A Vac_O^× center in monoclinic CuTa2P6O21 (P2_1/c) (in the oxygen-rich limit, 4e position at fractional coordinates 0.15, 0.49, 0.4) was studied in DFT (r2SCAN), where its defect formation energy equals 3.59 eV.
A (11-20) slab of rhombohedral ordered Hg0.2Cd0.8Te (R3m) (HgCd4Te5 termination above HgCd4Te5, from the bulk band edges) was studied in hybrid DFT (HSE06), where its electron affinity equals 4.54 eV.
A (10-1) slab of triclinic CoNa4O4 (P-1) (Na termination above NaO, from the bulk band edges) was studied in hybrid DFT (HSE06), where its electron affinity equals 1.34 eV.
rhombohedral ZnCuCa2 (R3m) was studied in r²SCAN+rVV10, where its V/N equals 27.4 Å3/atom.